| compound | space group | case | functional | remark | result | observed |
|---|---|---|---|---|---|---|
| La5Ta2O12 | C2/m | - | r2SCAN | - | V/N 15.6 Å^3/atom | - |
| TiO₂ | P-31m, #162 | - | r2SCAN | - | mass per unit volume 4.34 g/cm^3; crystal binding energy relative to isolated atoms 6.69 eV/atom | TiO2 (phase not stated): cohesive energy 1913 kJ/mol, or 6.609 eV per atom (atomisation enthalpy at 298 K); TiO2 (rutile, P42/mnm): density 4.2 g/cm³ (specific gravity) |
| hexagonal Ti₆Sn₅ | - | - | r2SCAN | the magnetic order is undecided | largest local moment 0.40 Bohr magnetons; saturation magnetic polarisation J_s 0.00 T; absolute spin polarisation at the Fermi level 0.00 %; energy by which FM order is favored over the best competing order -1 meV per magnetic atom | - |
| Al₂AsSe₅ | P2₁/c, #14 | spin polarization neglected | r²SCAN+rVV10 | - | V/N 27.9 Å^3/atom | - |
| NaGeRuO5 | C2/c | - | r2SCAN | - | mass per unit volume 4.81 g/cm^3; E_hull (compound itself excluded from the hull) 6 meV per atom; crystal binding energy relative to isolated atoms 4.74 eV/atom | - |
| FeAl₄ | Pmmn, #59 | - | r2SCAN | - | V/N 15.1 Å^3/atom | - |
| NbSe | C2/m, #12 | - | r²SCAN+rVV10 | - | V/N 19.4 Å^3/atom | - |
| rutile NbO₂ | - | - | r2SCAN | - | mass per unit volume 5.87 g/cm^3; E_hull (compound itself excluded from the hull) 51 meV per atom; crystal binding energy relative to isolated atoms 6.78 eV/atom; density of states at the Fermi level 0.48 per eV per atom | density 5.9 g/cm³ (rutile type); NbO2 (tetragonal, I41/a): cohesive energy 6.9272 eV per atom (0 K) |